Calculated properties

La on Hf's site near the interface of monoclinic HfO2(001) on amorphous SiO2 (site 0.9 Å inside monoclinic HfO2, counted from interface 2, coordinated to 7 O) was studied in HSE06 (remark: one site in one model; shallow levels aren't counted), where its q_stable at EF = E_VBM of monoclinic HfO2 equals 1 e and its stable charge with the Fermi level at the CBM of monoclinic HfO2 equals -1 e.